Q: What does optB88-vdW give for HgCl2 [#62]?
A: The ΔE_f is -0.77 eV per atom.
In the lab, it shows a formation enthalpy of -224.3 kJ/mol (orthorhombic).

Task: estimate the DFT-PBEsol result for CsLu7S11 [#64].
Answer: ΔE_f -2.03 eV per atom